Calculated properties

At the rev-vdW-DF2 with HSE06 band edges level, a Nb-on-Al substitution in zinc-blende AlAs (using elemental reference phases for the atomic chemical potentials) (remark: not checked against measurements) shows a formation energy for E_F in the middle of the band gap of 2.61 eV and a stable charge state q at midgap E_F of 0.00 e.
According to transition-state theory on optB88-vdW//r2SCAN+rVV10, acetylacetone (enol) adsorbed on a-SiO2 slab with 4.1 surface OH per nm² (cell footprint 1.45 nm²) (remark: not checked against measurements; one patch of a glass that a learned potential made; the slab has a lower form) has a molecular desorption activation energy from the local Arrhenius slope at 250 °C of 1.23 eV, a log10 k_des (k_des in s⁻¹) for desorption of the intact molecule at 150 °C of 3.5, a log10 k_des (k_des in s⁻¹) for desorption of the intact molecule at 250 °C of 6.3, a log10 k_des (k_des in s⁻¹) for desorption of the intact molecule at 350 °C of 8.2 and a log10 k_des (k_des in s⁻¹) for desorption of the intact molecule at 450 °C of 9.5.
According to transition-state theory on HSE06-D3(BJ)//r2SCAN+rVV10, the etch step (*Si)SiH3 + HF(g) + H2O(g) → *SiH + H2O(g) + SiH3F(g) (HF breaking the last Si-Si back bond, with H2O as the proton's relay) on hydrogen-terminated silicon (111) with one Si-H bond per top-layer atom (computational cell spanning 1.15 nm² in the surface plane) (remark: r2SCAN+rVV10 missed its lab check on barriers) has a log10 of the forward rate constant (s⁻¹) at 25 °C, starting from the adsorbed reactant of -13.7, a log10 of the forward rate constant (s⁻¹) at 250 °C, starting from the adsorbed reactant of -4.0 and a log10 of the forward rate constant (s⁻¹) at 600 °C, starting from the adsorbed reactant of 1.1.
At the r2SCAN+rVV10 level, a slab model of the monoclinic HfO2 (111) surface (P21/c, free-standing, 3 cation layers) (F substituted for O at 2 F per O, 4 O replaced per 49 Å² on each face) (remark: not checked against measurements) shows a Δd_1,2/d_bulk (cation layers counted from the surface, average of both surfaces) of 0.3 %.
At the ωB97M(2)//PBE0-D3(BJ) level, the gas-phase reaction Ti(OMe)4(NH3) → Ti(OMe)4 + NH3 (remark: not checked against measurements) shows a bond strength as the dissociation enthalpy at T = 298 K of 44.0 kJ mol⁻¹.
According to scalar-relativistic r2SCAN, an isolated pair of neutral Co and Ba atoms (lowest electronic state found, relative to the separate atoms) (remark: not checked against measurements) has a V(r = 0.3 Å) of 9135.0 eV, a V(r = 0.35 Å) of 6132.4 eV, a V(r = 0.4 Å) of 4299.9 eV, a V(r = 0.45 Å) of 3042.4 eV, a V(r = 0.5 Å) of 2166.3 eV and a V(r = 0.6 Å) of 1174.0 eV.
According to harmonic transition-state theory on rev-vdW-DF2, the reaction cyclo[CH2CH2CH2CHCH]* → cyclo[CH2CH2CHCHCH]* + H* on Mo(110) (remark: this method missed its lab check on barriers) has a log₁₀ of the forward rate constant k_f (s⁻¹) at 200 °C of 10.7, a log₁₀ of the forward rate constant k_f (s⁻¹) at 300 °C of 11.0, a log₁₀ of the forward rate constant k_f (s⁻¹) at 400 °C of 11.3, a log10 of the reverse rate constant in s⁻¹ at 300 °C, per site at unit coverages of 7.1 and a log10 of the reaction probability per gas-surface collision at 300 °C of 0.0.
According to HSE06 on r2SCAN+rVV10 geometries, 4 ML MoSe2 with layer sequence (AbA)(BcB)(CaC)(AbA) (site order: bottom to top, uppercase = anion) (remark: not checked against measurements) has a computed bandgap energy of 1.54 eV.
According to r2SCAN meta-GGA, an In atom (bonded to 5 O; to 6 O without the defect; 2.72 Å from the defect) at an O vacancy (charge +2; the missing O was bonded to 2 In, 1 Ga and 1 Zn; nearest metals In at 2.0 Å, Zn at 2.3 Å, Ga at 2.3 Å, In at 2.7 Å and In at 3.4 Å) in a-In–Ga–Zn–O with cation ratio In:Ga:Zn = 4:2:3 (remark: such values missed their lab check, which had only other elements; a learned potential made the glass; the structure isn't a minimum in HSE06) has a QCC C_Q for In-115 of 302 MHz and an EFG asymmetry parameter η of 0.33.
At the r2SCAN on r2SCAN+rVV10 geometries level, intact adsorbed SO2 on adsorbate-free Rh (111) facet (coverage 1.01 × 10¹⁴ cm⁻²) shows a work function of the adsorbate-covered surface of 5.84 eV.
According to HSE06 hybrid DFT, a C-on-O substitution in ordered Hf0.5Zr0.5O2 (Pc, no. 7) (polar orthorhombic phase, Hf and Zr in alternate (001) planes, charge +3, spin 1/2, on the O site with 2 Hf and 2 Zr at a mean 2.19 Å, about C1 symmetry, nucleus: Hf with 7 O at 2.03 to 2.25 Å, 3.2 Å from the atom with the most spin) has a Voronoi atomic spin population ρ of 0.011 electrons, a s-projected spin magnetization within the atom's PAW sphere of 0.001 electrons, a PAW-sphere p spin population of the atom of 0.001 electrons and a d-orbital spin population in the atom's PAW sphere of 0.009 electrons.
According to r2SCAN+rVV10 on rescaled rev-vdW-DF2 geometries, silver incorporated at one Si lattice site 1.9 Å beneath the NbSi2(10-12) surface (Si-terminated) (remark: the same calculation in rev-vdW-DF2 missed its lab check on pure metals) has an energy to replace one silicon atom with silver using the elemental solids as reservoirs of 2.65 eV and a segregation energy relative to the equivalent site 4.1 Å below the surface (negative if this site is favored) of 0.04 eV.
At the r2SCAN+rVV10 level, free-standing pristine monolayer h-BN, at 2% biaxial tension shows an E_HOMO vs. vacuum of -6.12 eV and a lowest unoccupied level relative to vacuum of -0.92 eV.
According to PBE0-D3(BJ)//ωB97X-D3(BJ), the gas-phase dissociative ionization e⁻ + Mg(NMe2) → Mg + NMe2⁺ + 2 e⁻ (remark: not checked against measurements; a ground state's spin is unsure; the ion is taken intact, though it has a lower isomer) has a thermodynamic threshold (T = 0 K) of 9.92 eV.
According to one-shot HSE06 on r2SCAN+rVV10 orbitals and geometries, an unsupported 4-cation-layer slab model of the rutile (P42/mnm) SnO2 (110) surface (both faces substituted, each with 2 × (NH instead of O) per 43 Å², 2×1 cell) (remark: not checked against measurements; sensitive to the arrangement of H; a one-shot gap may be too wide; the k-mesh can miss a band edge) has a mean electron affinity χ of the two faces, referenced to the bulk conduction band minimum of 4.66 eV.
According to HSE06 on r2SCAN+rVV10 geometries, the polar Pca2₁ phase of ZrO2 with 6.25 cat.% Y and 6.25 cat.% Ta (0 GPa, one Zr28Y2Ta2O64 quasirandom supercell, lowest of the unconstrained ferroelectric switching paths found, 32 formula units) has a computed bandgap energy (at the transition state) of 5.44 eV.
At the transition-state theory on optB88-vdW//r2SCAN+rVV10 level, the reaction Ru(EtCp)2 → C14H17Ru* + H* (by C-H scission, on the surface's metal atoms; Ru(EtCp)2 = bis(ethylcyclopentadienyl)ruthenium) at a full inhibitor layer of butylamine (bound by BuNH2 → C4H10N* + ½ H2; 5.6 per nm²) on bare TiN(100) slab (in-plane cell area 1.78 nm², pressure of the gas 10 Pa) (remark: not checked against measurements; a higher saddle may lie on the way; assumes that the H is carried off; from a constrained structure, not a true saddle; its electronic state is in doubt; other bonds change too; with estimated vibrations) shows a log₁₀ of the net reaction rate per surface site (s⁻¹) at 150 °C, side reactions ignored of -27.5, a log₁₀ of the net reaction rate per surface site (s⁻¹) at 250 °C, side reactions ignored of -22.4 and a log₁₀ of the net reaction rate per surface site (s⁻¹) at 350 °C, side reactions ignored of -18.9.
According to scalar-relativistic LDA, the isolated neutral N–As diatomic system (lowest state found, referenced to the free atoms) (remark: not checked against measurements) has a V(r = 0.125 Å) of 10910.4 eV, a V(r = 0.15 Å) of 7849.9 eV, a V(r = 0.2 Å) of 4471.0 eV, a V(r = 0.25 Å) of 2826.0 eV, a V(r = 0.3 Å) of 1921.8 eV and a V(r = 0.35 Å) of 1318.5 eV.
According to PBE0-D3(BJ)//ωB97X-D3(BJ), the reactant complex of the gas-phase ligand exchange Ru(Me-amd)2(CO)2 + BH3 → RuH(Me-amd)(CO)2 + BH2N(C(CH3)(NCH3))(CH3) (singlet; Me-amd: N,N'-dimethylacetamidinate) (remark: not checked against measurements) has an enthalpy minus the summed enthalpies of the isolated reactants, all at 298 K of -129.0 kJ mol⁻¹.
According to r2SCAN-D4/SMD//B3LYP-D4, the aqueous cleavage of the Si-C bond of Si(OH)2F-CH3 (a cluster model of a low-k organosilicate) by HF (3 further explicit waters, etchant at 1 mol/L, associative path) (remark: this method missed its lab check) has a Gibbs free energy of activation ΔG‡ at 25 °C for the greatest climb from the reactants or any previously reached minimum of 133.6 kJ mol⁻¹ and a decadic logarithm of the Eyring–Polanyi rate per bond in s⁻¹ at 25 °C with etchant at 1 mol dm⁻³ of -10.6.
At the r2SCAN meta-GGA level, the H–Al complex (H_i–Al_Si) in beta-Si3N4 (charge 0, C1 symmetry, local vibrational mode: the 2nd highest of 5, a bend or wag of H across its bond to N) shows a fraction of the mode's kinetic energy localized on the defect's H atom of 0.92, a mode kinetic energy fraction on N at 1.06 Å from the defect's H of 0.06 and a vibration angle of the defect's H atom with respect to the c-axis of 90 deg.
According to LAK + defect scattering theory, off-center S on Sc's site in Al3Sc (Pm-3m, no. 221) (remark: not checked against measurements) has a Δρ_0/c in the dilute limit of 21.5 μΩ cm per at.%.
At the r2SCAN meta-GGA level, a regular C-C bond with added H near the interface of SiO2 on the polar faces of 4H-SiC (model 4) (1.1 Å into the 4H-SiC from interface 1, the Si face, (0001), of 4H-SiC against SiO2) (remark: one site in one model; the defect moves or rebonds away from this site; not checked against measurements) shows a binding energy E_b referenced to an isolated H atom, positive for a bound state, with the defect charge unchanged at -1 of 3.45 eV and a H removal energy referenced to the free atom at E_F = E_v + E_g of 4H-SiC (positive if bound) of 2.31 eV.
According to RPBE, an Ag-on-Co substitution in B20 CoSi (P213, no. 198) (remark: not checked against measurements) has a P_min, lowest principal value of the elastic dipole tensor P_ij (P > 0 for expansion) of 10.8 eV, an intermediate eigenvalue of the elastic dipole tensor (positive for lattice expansion) of 10.8 eV and a maximum eigenvalue of the elastic dipole tensor P_ij (positive = expansive) of 14.4 eV.